Simulation summary

clean (100)-oriented TiN surface, MoO2Cl2 adsorbed on a full inhibitor layer of diethyl sulfide (bound by Et2S → C2H5S* + C2H5*; 2.2 per nm²), less one molecule per cell,, supercell area 1.78 nm², p_gas = 10 Pa by transition-state theory on r²SCAN+rVV10 (remark: not checked against measurements; with estimated vibrations) => common logarithm of the fraction of sites occupied by the intact molecule at equilibrium at 400 °C, disregarding reactions 0.0
restructured surface of fluorine-containing amorphous SiO₂ following exchange of 2.8 oxygen atoms per nm² for 2 F apiece, reaction O(surface) + 2 HF(g) → 2 F(surface) + H2O(g), surface area of 1.45 nm² per cell by r²SCAN+rVV10 (remark: not checked against measurements; one patch of a glass that a learned potential made) => ΔE_r averaged over coverage from 0 to this value -1.11 eV, coverage-averaged reaction energy, 2.1 nm⁻² → this coverage -1.01 eV
Ag (silver) in Fm3̄m, Si solute–vacancy exchange jump into a neighboring Ag site, jump vector (0, 0.5, 0.5) in fractional coordinates, jump length 2.9 Å by DFT-PBEsol (remark: not checked against measurements) => saddle-point energy relative to the initial state 0.43 eV
ZrO₂ (zirconium dioxide) in P4₂/nmc, hafnium replacing zirconium (Hf_Zr) by r²SCAN with HSE06 band edges (remark: spin-orbit coupling matters here, and is left out; less sure for a partly filled d or f shell; the carriers may be the host's own; a charge may not be stable; the host's gap may be too narrow) => transition level ε(2+/0) measured from the VBM 1.25 eV, transition level ε(2+/0) measured down from the CBM 4.46 eV
fcc Cu(110) with a flat, clean surface, primitive surface cell by DFT-r2SCAN (remark: not checked against measurements) => fraction of electrons reflected into a different band 0.00
SiH₃I on the Ni/Si-terminated (111) surface of NiSi by RPBE//rev-vdW-DF2 (remark: the same calculation in rev-vdW-DF2 missed its lab check) => chemisorption or physisorption energy (negative if bound) 0.12 eV, formation energy taking SiH₄(g), HI(g) and H₂(g) as reference states -0.49 eV
β-Si₃N₄(0001) (6.0 NH₂/nm², 6.0 NH/nm²), Ga atom (bonded to 3 C, and to N of the surface) of intact adsorbed GaEt3, adsorbate coverage of 0.67 per nm² by PBEsol ΔSCF on r²SCAN+rVV10 geometries (remark: not checked against measurements) => core-level Ga 2p3/2 binding-energy shift (relative to Ga bonded to 3 C in gaseous GaEt3) -2.95 eV
amorphous phase of In-Ga-Zn-O with 2:3:1 cation stoichiometry, Zn atom (neighbours O at 1.96, 2.00, 2.04 and 2.06 Å; nearest metal In at 2.77 Å; 1.62 Å from the defect) at an O vacancy (charge +1; the missing O was bonded to 2 In, 1 Ga and 1 Zn; nearest metals Zn at 1.6 Å, In at 1.9 Å, In at 2.4 Å, Ga at 2.6 Å and Ga at 3.7 Å) by LAK on r²SCAN geometries (remark: not checked against measurements; a learned potential made the glass; it may ionize in a larger cell; the isotropic part lacks core polarization; this form is never the stable one in HSE06) => ⁶⁷Zn Fermi contact coupling constant 45.8 MHz, principal value of A(⁶⁷Zn) with the smallest magnitude 40.7 MHz, principal ⁶⁷Zn HFCC (middle in magnitude) 43.1 MHz, largest-magnitude principal component of the zinc-67 hyperfine interaction 53.6 MHz
process MoF₅(OH)(g) + e⁻ → MoF₄(OH)(g) + F⁺(g) + 2e⁻ by B2GP-PLYP-D3(BJ)//ωB97X-D3(BJ) (remark: not checked against measurements) => 0 K thermochemical threshold energy 20.92 eV
amorphous phase of In-Ga-Zn-O with 2:1:1 cation stoichiometry, O atom (bonded to 2 In, 1 Ga and 1 Zn; 2.88 Å from the defect) at interstitial H (charge -1; as H on metal; nearest metals In at 1.8 Å, Ga at 2.6 Å, Zn at 2.7 Å, Zn at 2.7 Å and In at 2.7 Å) by DFT-r2SCAN (remark: such values missed their lab check; a learned potential made the glass; usually not the lowest form at this charge; includes a lasting rearrangement of the glass; the sign means little, as η is near 1) => C_Q(¹⁷O) 2.86 MHz, asymmetry parameter η of the electric field gradient tensor 1
amorphous InGaZnO₄, H atom (neighbours Ga at 1.64 Å (which has 4 O), In at 2.07 Å (5 O); nearest O at 2.49 and 2.49 Å) at an O vacancy holding one H (charge 0; as H on metal; the missing O was bonded to 2 In, 1 Ga and 1 Zn; nearest metals Ga at 2.1 Å, In at 2.2 Å, Zn at 2.3 Å, In at 2.3 Å and Zn at 3.3 Å) by DFT-r2SCAN (remark: a learned potential made the glass; the structure isn't a minimum in HSE06; it may ionize in a larger cell; this form is never the stable one in HSE06) => site-projected s spin magnetisation (PAW sphere) 0.009 electrons
a-Ta₂O₅ (4.7 OH/nm²) after the reaction O-H* + Ru(tmm)(CO)₃ → O-Ru(CO)₃(tmm·H)*, H2 adsorbed, A = 1.27 nm² per cell by r²SCAN+rVV10 (remark: one patch of a glass that a learned potential made; the slab has a lower form) => shortest distance from the molecule's H to the surface's O 2.71 Å, q_Bader of the adsorbed molecule 0.00 e
TiC in Fm-3m, dissolved Ag, rich limits set by the pure elements or spontaneous vacancies, ignoring other compounds by PBEsol on r²SCAN geometries (remark: the same calculation in r2SCAN missed its lab check; this route is in doubt) => activation energy for Ti-vacancy-mediated diffusion at equilibrium under Ti-rich conditions, referenced to the most stable site 10.01 eV, equilibrium activation energy Q for diffusion via Ti vacancies in the C-rich limit, measured from its lowest-energy site 8.00 eV
gaseous Pt(C2H4)(CO)2, name: dicarbonyl(ethylene)platinum by binary-encounter-Bethe (BEB) theory on Hartree-Fock orbitals with an ωB97M-V threshold (remark: not checked against measurements; Hartree-Fock's electronic state may differ from DFT's) => Maxwellian electron-impact ionization rate coefficient at T_e = 2 eV 3.9e-16 m³/s, Maxwellian electron-impact ionization rate coefficient at T_e = 3 eV 3e-15 m³/s, Maxwellian electron-impact ionization rate coefficient at T_e = 5 eV 1.9e-14 m³/s, Maxwellian electron-impact ionization rate coefficient at T_e = 10 eV 1e-13 m³/s
the gas-phase dissociation GaMe2(OH2) → GaMe2 + H2O by ωB97M-V//ωB97X-D3(BJ) (remark: not checked against measurements) => bond strength (BDE, 0 K) 0.29 eV
rock-salt LaTe in Fm-3m, r2SCAN structure by HSE06 + Boltzmann transport with a constant mean free path (remark: not checked against measurements; without dispersion, so weakly bound layers or chains may lie too far apart) => three-axis-averaged transverse orbital Δρ/ρ(0) at Bℓ = 100 T nm (ℓ the mean free path) 0.69 %, three-axis-averaged transverse orbital Δρ/ρ(0) at Bℓ = 1000 T nm (ℓ the mean free path) 12 %, longitudinal orbital magnetoresistance Δρ/ρ at Bℓ = 100 T nm, averaged over three axes 0.42 %, longitudinal orbital magnetoresistance Δρ/ρ at Bℓ = 1000 T nm, averaged over three axes 2.7 %
gaseous IrH2F2⁺, rearranged, cation of: difluorodihydridoiridium by ωB97M-V//ωB97X-D3(BJ) => GS spin multiplicity 3
CCHCCHCO adsorbed on the Ir (111) facet by rev-vdW-DF2 (remark: this method missed its lab check) => formation energy taking CH₄(g), H₂O(g) and H₂(g) as reference states 5.49 eV
GeP₃ (germanium triphosphide) in R3̄m, r2SCAN-optimized geometry by PBEsol + Boltzmann transport with a constant mean free path (remark: not checked against measurements) => three-axis-averaged transverse orbital Δρ/ρ(0) at Bℓ = 100 T nm (ℓ the mean free path) 0.79 %, three-axis-averaged transverse orbital Δρ/ρ(0) at Bℓ = 1000 T nm (ℓ the mean free path) 27 %, longitudinal orbital magnetoresistance Δρ/ρ at Bℓ = 100 T nm, averaged over three axes 0.42 %, longitudinal orbital magnetoresistance Δρ/ρ at Bℓ = 1000 T nm, averaged over three axes 16 %
α-AlF3(01-12) at its fivefold site, reaction Al* + 3 F* + THF(g) → Al vacancy + AlF3(THF)(g) at a top Al atom (originally bonded to 5 F), 1.92 nm² cell by ωB97M-V//r²SCAN+rVV10 (remark: not checked against measurements) => total reaction energy per atom removed 3.72 eV
CH₃Cl adsorbed on the Mo (110) facet by RPBE//rev-vdW-DF2 (remark: the same calculation in rev-vdW-DF2 missed its lab check) => chemisorption or physisorption energy (negative if bound) -0.01 eV, formation energy taking CH₄(g), HCl(g) and H₂(g) as reference states 0.93 eV
Si(100)-(2×1), with one Cl on each dimer atom, one impact of a neutral 5 eV Cl atom, incident along the normal, aimed at a point 0.1 Å from the highest Si atom, on a line that passes 0.75 Å from Cl 1.9 Å above the top and 0.10 Å from Si at the top, slab at 0 K by DFT-r2SCAN (remark: not checked against measurements; one trajectory, not a mean) => lasting energy change (of the relaxed slab holding the Cl and whatever left it, at rest, over the untouched slab and the free projectile) -1.32 eV
wurtzite AlN doped with 8.33% La on the cation sites, (0001) growth plane, +2% biaxial strain, disorder represented by a single quasi-random Al₄₄La₄N₄₈ supercell by DFT-r2SCAN (remark: not checked against measurements) => cell length a 3.248 Å, lattice parameter c 5.016 Å
α-aluminum oxide in R3̄c, chlorine-vacancy pair (Cl_O–V_Al), charge -1, spin 1/2, about C1 symmetry, nucleus: Al with 6 O at 1.82 to 1.99 Å, 1.93 Å from the atom with the most spin by DD-PBE0 on HSE06 geometries (remark: the isotropic part lacks core polarization) => ²⁷Al Fermi contact coupling A_iso -22.9 MHz, ²⁷Al anisotropic hyperfine constant b (A∥ = a + 2b) 1.16 MHz